Computed values

According to HSE06 on r²SCAN geometries, an O atom (bonded to 2 In and 2 Zn; 3.89 Å from the defect) at interstitial H (charge -1; as H on metal; nearest metals Zn at 1.7 Å, Zn at 1.7 Å, Zn at 2.1 Å, Zn at 2.6 Å and In at 3.1 Å) in amorphous oxide of In and Zn in the atomic ratio 1:5 (remark: such values missed their lab check; a learned potential made the glass; usually not the lowest form at this charge) has a quadrupole coupling C_Q of ¹⁷O of -3.38 MHz. At the LAK on r²SCAN geometries level, an O atom (bonded to 2 In and 1 Ga; 3.82 Å from the defect) at interstitial H (charge +1; as a hydroxyl; nearest metals Ga at 2.3 Å, In at 2.6 Å, In at 2.8 Å, Ga at 3.1 Å and In at 3.2 Å) in amorphous In-Ga-Zn-O (In:Ga:Zn = 2:1:1) (remark: such values missed their lab check; a learned potential made the glass; includes a lasting rearrangement of the glass) shows a quadrupole coupling C_Q of ¹⁷O of 4.67 MHz. According to HSE06 on r²SCAN geometries, an O atom (bonded to 2 Ga and 2 Zn; 3.34 Å from the defect) at an O vacancy with one H 2.9 Å away (charge -1; as H on metal; the missing O was bonded to 1 Ga and 2 Zn; the metals nearest to the vacant site are Ga at 1.5 Å, Zn at 1.7 Å, Zn at 1.8 Å, Zn at 2.7 Å and Ga at 3.3 Å) in amorphous In-Ga-Zn-O (In:Ga:Zn = 1:3:6) (remark: such values missed their lab check; a learned potential made the glass; metals trap two of the electrons, and in HSE06 such forms are almost never as stable as charge +1) has a quadrupole coupling C_Q of ¹⁷O of -3.26 MHz. At the HSE06 on r²SCAN geometries level, an O atom (bonded to 1 In and 3 Zn; 2.76 Å from the defect) at interstitial H (charge -1; as H on metal; nearest metals In at 1.8 Å, In at 2.0 Å, Zn at 2.4 Å, Zn at 2.7 Å and In at 3.2 Å) in amorphous In-Ga-Zn oxide (In:Ga:Zn = 2:1:2) (remark: such values missed their lab check; a learned potential made the glass; usually not the lowest form at this charge; the sign means little, as η is near 1) shows a quadrupole coupling C_Q of ¹⁷O of -1.70 MHz. According to LAK on r²SCAN geometries, an O atom (bonded to 1 Ga and 3 Zn; 2.83 Å from the defect) at an O vacancy holding two H (charge +2; as one H on metal and a hydroxyl; the missing O was bonded to 1 Ga and 3 Zn; nearest metals Ga at 1.7 Å, Zn at 2.1 Å, Zn at 2.3 Å, Zn at 2.9 Å and Ga at 3.4 Å) in amorphous oxide of Ga and Zn in the atomic ratio 1:2 (remark: such values missed their lab check; a learned potential made the glass) has a quadrupole coupling C_Q of ¹⁷O of 2.61 MHz. At the r2SCAN level, an O atom (bonded to 1 In, 1 Ga and 1 Zn; 3.29 Å from the defect) at an O vacancy (charge 0; the missing O was bonded to 2 In and 1 Ga; nearest metals In at 1.5 Å, Ga at 1.7 Å, Zn at 2.5 Å, In at 2.7 Å and Ga at 3.0 Å) in low-density a-InGaZnO4 (ρ = 4.75 g/cm³) (remark: such values missed their lab check; a learned potential made the glass; includes a lasting rearrangement of the glass) shows a quadrupole coupling C_Q of ¹⁷O of 4.98 MHz and a field-gradient asymmetry η of 0.40. At the r2SCAN level, an O atom (bonded to 2 In and 1 Zn; 2.86 Å from the defect) at two interstitial H from a split H2 (charge 0; as one H on metal and a hydroxyl; the metals nearest to either H are Zn at 1.6 Å, Zn at 1.7 Å, In at 2.6 Å, Zn at 2.6 Å and In at 2.6 Å) in amorphous oxide of In and Zn in the atomic ratio 2:1 (remark: such values missed their lab check; a learned potential made the glass) shows a quadrupole coupling C_Q of ¹⁷O of 5.18 MHz and a field-gradient asymmetry η of 0.49. According to LAK on r²SCAN geometries, an O atom (bonded to 2 In and 1 Ga; 3.39 Å from the defect) at an O vacancy holding one H (charge +1; as H on metal; the missing O was bonded to 1 In and 2 Ga; nearest metals Ga at 1.8 Å, In at 2.2 Å, Ga at 2.5 Å, Ga at 3.4 Å and Ga at 3.8 Å) in amorphous In-Ga-Zn-O (In:Ga:Zn = 2:3:1) (remark: such values missed their lab check; a learned potential made the glass) has a quadrupole coupling C_Q of ¹⁷O of -3.45 MHz. At the LAK on r²SCAN geometries level, an O atom (bonded to 1 In, 1 Ga and 1 Zn at 1.86 to 2.13 Å) in amorphous In-Ga-Zn-O (In:Ga:Zn = 1:3:2) (no defects, quench #6) (remark: such values missed their lab check; a learned potential made the glass; the sign means little, as η is near 1) shows a quadrupole coupling C_Q of ¹⁷O of 4.11 MHz. At the HSE06 on r²SCAN geometries level, an O atom (bonded to 4 Zn; 3.82 Å from the defect) at interstitial H (charge -1; as a hydroxyl; nearest metals Zn at 2.2 Å, Zn at 2.5 Å, Zn at 2.6 Å, In at 2.8 Å and In at 2.9 Å) in amorphous oxide of In and Zn in the atomic ratio 1:2 (remark: such values missed their lab check; a learned potential made the glass; it may ionize in a larger cell; metals trap two of the electrons, and in HSE06 such forms are almost never as stable as charge +1) shows a quadrupole coupling C_Q of ¹⁷O of 1.81 MHz. According to r2SCAN, an O atom (neighbours Zn at 1.93 Å (which has 4 O), Zn at 1.98 Å (4 O), Zn at 1.99 Å (3 O), Zn at 2.23 Å (4 O); 3.94 Å from the defect) at an O vacancy (charge +2; the missing O was bonded to 4 Zn; nearest metals Zn at 2.0 Å, Zn at 2.2 Å, Zn at 2.6 Å, Zn at 2.9 Å and Zn at 3.3 Å) in amorphous oxide of Ga and Zn in the atomic ratio 1:5 (remark: such values missed their lab check; a learned potential made the glass) has a quadrupole coupling C_Q of ¹⁷O of -2.09 MHz and a field-gradient asymmetry η of 0.57. According to r²SCAN with semicore states, an O atom (bonded to 3 In and 1 Ga at 1.96 to 2.29 Å) in amorphous oxide of In and Ga in the atomic ratio 2:1 (no defects, quench #3) (remark: such values missed their lab check; a learned potential made the glass) has a quadrupole coupling C_Q of ¹⁷O of -2.49 MHz. According to r²SCAN with semicore states, an O atom (bonded to 2 Ga and 1 Zn at 1.82 to 1.99 Å) in amorphous oxide of Ga and Zn in the atomic ratio 1:1 (no defects, quench #8) (remark: such values missed their lab check; a learned potential made the glass; the sign means little, as η is near 1) has a quadrupole coupling C_Q of ¹⁷O of 3.67 MHz. According to HSE06 on r²SCAN geometries, an O atom (of a hydroxyl; neighbours In at 2.10 Å (which has 6 O), In at 2.20 Å (5 O), In at 2.32 Å (6 O); H at 0.973 Å; 0.97 Å from the defect) at interstitial H (charge +1; as a hydroxyl; nearest metals Zn at 2.3 Å, In at 2.5 Å, In at 2.5 Å, In at 2.7 Å and In at 2.8 Å) in amorphous oxide of In and Zn in the atomic ratio 1:3 (remark: such values missed their lab check; a learned potential made the glass) has a quadrupole coupling C_Q of ¹⁷O of -5.89 MHz and a field-gradient asymmetry η of 0.46. At the HSE06 on r²SCAN geometries level, an O atom (bonded to 3 Ga; 2.62 Å from the defect) at an O vacancy holding two H (charge 0; as two H on metals; the missing O was bonded to 3 Ga; nearest metals Ga at 1.8 Å, Ga at 1.9 Å, Ga at 2.0 Å, Ga at 2.8 Å and Ga at 3.2 Å) in amorphous-phase Ga2O3 (remark: such values missed their lab check; a learned potential made the glass) shows a quadrupole coupling C_Q of ¹⁷O of 5.38 MHz. At the LAK on r²SCAN geometries level, an O atom (bonded to 3 In and 1 Zn; 2.62 Å from the defect) at an O vacancy with one H 2.0 Å away (charge -1; as H on metal; the missing O was bonded to 3 In and 1 Zn; the metals nearest to the vacant site are Zn at 1.5 Å, In at 2.0 Å, In at 2.3 Å, In at 2.8 Å and In at 3.0 Å) in amorphous In-Zn oxide (In:Zn = 1:1) (remark: such values missed their lab check; a learned potential made the glass; it may ionize in a larger cell; metals trap two of the electrons, and in HSE06 such forms are almost never as stable as charge +1) shows a quadrupole coupling C_Q of ¹⁷O of -2.15 MHz. According to HSE06 on r²SCAN geometries, an O atom (bonded to 4 Zn; 2.94 Å from the defect) at an O vacancy (charge 0; the missing O was bonded to 2 Ga and 2 Zn; nearest metals Ga at 1.5 Å, Ga at 1.6 Å, Zn at 2.5 Å, Zn at 2.8 Å and Zn at 3.3 Å) in amorphous In-Ga-Zn oxide (In:Ga:Zn = 1:1:4) (remark: such values missed their lab check; a learned potential made the glass; includes a lasting rearrangement of the glass; the sign means little, as η is near 1) has a quadrupole coupling C_Q of ¹⁷O of -2.18 MHz. At the HSE06 on r²SCAN geometries level, an O atom (bonded to 2 In and 1 Ga; 3.58 Å from the defect) at interstitial H (charge -1; as a hydroxyl; nearest metals Ga at 2.4 Å, Ga at 2.6 Å, In at 2.6 Å, Ga at 2.7 Å and In at 3.0 Å) in amorphous In-Ga oxide (In:Ga = 1:2) (remark: such values missed their lab check; a learned potential made the glass; metals trap two of the electrons, and in HSE06 such forms are almost never as stable as charge +1) shows a quadrupole coupling C_Q of ¹⁷O of 2.69 MHz. According to r2SCAN, an O atom (bonded to 3 Ga; 3.03 Å from the defect) at an O vacancy (charge +2; the missing O was bonded to 3 Ga; nearest metals Ga at 2.0 Å, Ga at 2.1 Å, Ga at 2.7 Å, Ga at 2.9 Å and Ga at 3.3 Å) in amorphous oxide of Ga and Zn in the atomic ratio 5:1 (remark: such values missed their lab check; a learned potential made the glass; includes a lasting rearrangement of the glass) has a quadrupole coupling C_Q of ¹⁷O of 5.14 MHz and a field-gradient asymmetry η of 0.42. At the HSE06 on r²SCAN geometries level, an O atom (bonded to 1 In, 1 Ga and 2 Zn; 3.85 Å from the defect) at an O vacancy with one H 3.4 Å away (charge -1; as H on metal; the missing O was bonded to 1 Ga and 3 Zn; the metals nearest to the vacant site are Zn at 1.5 Å, Ga at 1.6 Å, Zn at 2.8 Å, Zn at 3.3 Å and Zn at 3.4 Å) in amorphous In-Ga-Zn-O (In:Ga:Zn = 1:1:2) (remark: such values missed their lab check; a learned potential made the glass; metals trap two of the electrons, and in HSE06 such forms are almost never as stable as charge +1) shows a quadrupole coupling C_Q of ¹⁷O of -3.48 MHz. According to HSE06 on r²SCAN geometries, an O atom (bonded to 1 In and 2 Ga; 3.32 Å from the defect) at interstitial H (charge +1; as a hydroxyl; nearest metals Zn at 2.4 Å, Ga at 2.5 Å, Ga at 2.5 Å, In at 2.7 Å and In at 2.8 Å) in amorphous In-Ga-Zn-O (In:Ga:Zn = 1:4:1) (remark: such values missed their lab check; a learned potential made the glass) has a quadrupole coupling C_Q of ¹⁷O of 5.54 MHz. At the LAK on r²SCAN geometries level, an O atom (bonded to 3 In; to 4 In without the defect; 3.58 Å from the defect) at an O vacancy with one H 3.8 Å away (charge -1; as H on metal; the missing O was bonded to 3 In; the metals nearest to the vacant site are In at 1.8 Å, In at 1.9 Å, In at 2.2 Å, In at 3.5 Å and In at 3.5 Å) in amorphous In2O3 (remark: such values missed their lab check; a learned potential made the glass; it may ionize in a larger cell; metals trap two of the electrons, and in HSE06 such forms are almost never as stable as charge +1) shows a quadrupole coupling C_Q of ¹⁷O of 3.34 MHz. According to HSE06 on r²SCAN geometries, an O atom (bonded to 1 In and 2 Ga; 1.59 Å from the defect) at an O vacancy (charge +2; the missing O was bonded to 3 Ga; nearest metals Ga at 1.8 Å, Ga at 2.3 Å, Ga at 2.4 Å, Ga at 2.5 Å and In at 3.5 Å) in amorphous oxide of In and Ga in the atomic ratio 1:5 (remark: such values missed their lab check; a learned potential made the glass) has a quadrupole coupling C_Q of ¹⁷O of 4.77 MHz. At the r2SCAN level, an O atom (bonded to 3 Ga; to 1 In and 3 Ga without the defect; 2.68 Å from the defect) at interstitial H (charge -1; as a hydroxyl; nearest metals In at 2.6 Å, In at 2.7 Å, In at 2.7 Å, In at 2.7 Å and In at 2.7 Å) in amorphous In-Ga-Zn oxide (In:Ga:Zn = 4:1:1) (remark: such values missed their lab check; a learned potential made the glass; the structure isn't a minimum in HSE06; it may ionize in a larger cell; metals trap two of the electrons, and in HSE06 such forms are almost never as stable as charge +1) shows a quadrupole coupling C_Q of ¹⁷O of 4.25 MHz and a field-gradient asymmetry η of 0.40. According to r2SCAN, an O atom (bonded to 3 In and 1 Ga; 3.68 Å from the defect) at an O vacancy (charge +2; the missing O was bonded to 3 In and 1 Ga; nearest metals In at 2.1 Å, Ga at 2.4 Å, In at 2.5 Å, In at 2.7 Å and Ga at 3.3 Å) in amorphous In-Ga oxide (In:Ga = 3:1) (remark: such values missed their lab check; a learned potential made the glass) has a quadrupole coupling C_Q of ¹⁷O of 2.14 MHz and a field-gradient asymmetry η of 0.36. At the r2SCAN level, an O atom (bonded to 1 In and 3 Zn; 3.11 Å from the defect) at an O vacancy (charge +2; the missing O was bonded to 2 In and 2 Zn; nearest metals In at 2.1 Å, Zn at 2.2 Å, In at 2.6 Å, Zn at 2.8 Å and In at 3.4 Å) in amorphous In-Ga-Zn oxide (In:Ga:Zn = 5:1:3) (remark: such values missed their lab check; a learned potential made the glass) shows a quadrupole coupling C_Q of ¹⁷O of 2.44 MHz and a field-gradient asymmetry η of 0.79. At the LAK on r²SCAN geometries level, an O atom (bonded to 3 Ga at 1.82 to 1.92 Å) in amorphous Ga-Zn oxide (Ga:Zn = 2:1) (defect-free, quenched sample 3) (remark: such values missed their lab check; a learned potential made the glass) shows a quadrupole coupling C_Q of ¹⁷O of 5.23 MHz. At the r²SCAN with semicore states level, an O atom (bonded to 3 In and 1 Zn at 2.08 to 2.24 Å) in amorphous In-Ga-Zn-O (In:Ga:Zn = 3:2:1) (no defects, quench #4) (remark: such values missed their lab check; a learned potential made the glass) shows a quadrupole coupling C_Q of ¹⁷O of 3.39 MHz. According to LAK on r²SCAN geometries, an O atom (bonded to 3 In and 1 Ga; 3.44 Å from the defect) at an O vacancy (charge 0; the missing O was bonded to 1 In and 2 Zn; nearest metals Zn at 1.6 Å, In at 1.6 Å, Zn at 1.9 Å, Ga at 3.4 Å and Ga at 3.6 Å) in amorphous In-Ga-Zn-O (In:Ga:Zn = 1:2:1) (remark: such values missed their lab check; a learned potential made the glass) has a quadrupole coupling C_Q of ¹⁷O of 1.99 MHz. At the r2SCAN level, an O atom (bonded to 2 In, 1 Ga and 1 Zn; 2.68 Å from the defect) at an O vacancy (charge 0; the missing O was bonded to 3 In and 1 Ga; nearest metals In at 1.5 Å, Ga at 1.8 Å, In at 2.3 Å, In at 2.4 Å and Zn at 3.0 Å) in amorphous In-Ga-Zn-O (In:Ga:Zn = 3:1:2) (remark: such values missed their lab check; a learned potential made the glass; it may ionize in a larger cell) shows a quadrupole coupling C_Q of ¹⁷O of -4.29 MHz and a field-gradient asymmetry η of 0.86. According to r2SCAN, an O atom (bonded to 3 In; 2.02 Å from the defect) at an O vacancy (charge +2; the missing O was bonded to 2 In and 1 Zn; nearest metals In at 2.4 Å, Zn at 2.5 Å, In at 2.6 Å, In at 3.3 Å and In at 3.6 Å) in amorphous In-Ga-Zn-O (In:Ga:Zn = 10:1:1) (remark: such values missed their lab check; a learned potential made the glass; the structure isn't a minimum in HSE06; includes a lasting rearrangement of the glass) has a quadrupole coupling C_Q of ¹⁷O of -3.42 MHz and a field-gradient asymmetry η of 0.68. According to r2SCAN, an O atom (bonded to 3 Ga; 2.72 Å from the defect) at an O vacancy with one H 3.7 Å away (charge -1; as H on metal; the missing O was bonded to 1 In and 2 Ga; the metals nearest to the vacant site are In at 1.5 Å, In at 2.0 Å, In at 2.4 Å, In at 3.3 Å and Ga at 3.3 Å) in amorphous oxide of In and Ga in the atomic ratio 1:1 (remark: such values missed their lab check; a learned potential made the glass; it may ionize in a larger cell; metals trap two of the electrons, and in HSE06 such forms are almost never as stable as charge +1) has a quadrupole coupling C_Q of ¹⁷O of 5.66 MHz and a field-gradient asymmetry η of 0.49.